Simulation summary

Task: estimate the DFT (r2SCAN) result for Sr3Mg2Al4 [C2/m] (remark: doubtful: it includes the strain energy of another functional's geometry).
Answer: ΔHf -0.16 eV per atom

Task: estimate the hybrid DFT (HSE06) result for La3LuCr4C2Si4 [Amm2].
Answer: ΔHf -0.21 eV per atom

Q: What does DFT (r2SCAN) give for CrMnRuSb [F-43m] (remark: doubtful: it includes the strain energy of another functional's geometry)?
A: The ΔHf is 0.09 eV per atom.

When HgTe (F-43m) is measured, the formation enthalpy is -33.9 kJ/mol (298 K).
Q: What does MACE-MPA-0+D3(BJ) (machine-learned potential) give for mercury(II) telluride [P42/mnm]?
A: The ΔHf is -0.03 eV per atom.

Task: estimate the DFT (r2SCAN) result for MgZn3Pt6Si2 [R3m].
Answer: ΔHf -0.57 eV per atom

Q: What does optB88-vdW give for V5Pd7 [C2/m] (remark: doubtful: it includes the strain energy of another functional's geometry)?
A: The ΔHf is -0.22 eV per atom.

Task: estimate the r2SCAN+rVV10 result for Ag4CdGe2S7 [Cc] (remark: doubtful: it includes the strain energy of another functional's geometry).
Answer: ΔHf -0.42 eV per atom

Task: estimate the r2SCAN+rVV10 result for Y2ZnSn [P21/m].
Answer: ΔHf -0.68 eV per atom